Simulation summary

HSE06 gives Ca replacing Ga neighboring Zr replacing Ga in β-Ga<sub>2</sub>O<sub>3</sub> [#12] (charge +1, spin 1/2, on the Ga site with 6 O at a mean 2.00 Å and the Ga site with 6 O at a mean 2.00 Å, about C1 symmetry, nucleus: O with 3 Ga at 1.84 to 1.97 Å, 2.77 Å from the atom with the most spin) a principal component of A(¹⁷O) with the smallest absolute value of -2.38 MHz, a ¹⁷O principal hyperfine coupling constant (middle by magnitude) of -2.65 MHz, an oxygen-17 hyperfine interaction tensor eigenvalue farthest from zero of -37.4 MHz and a core spin-polarisation contribution to A<sub>iso</sub>(¹⁷O) of 9.64 MHz.
HSE06 on r2SCAN geometries predicts that a Ga atom (bonded to 4 O; 3.26 Å from the defect) at an O vacancy (charge 0; the missing O was bonded to 3 In and 1 Zn; nearest metals In at 1.8 Å, Zn at 2.1 Å, In at 2.3 Å, In at 2.3 Å and Ga at 3.3 Å) in a-In–Ga–Zn–O with cation ratio In:Ga:Zn = 2:1:1 (remark: such values missed their lab check; a learned potential made the glass; the sign means little, as η is near 1) has a quadrupole interaction constant C_Q of the ⁷¹Ga nucleus of 16.2 MHz.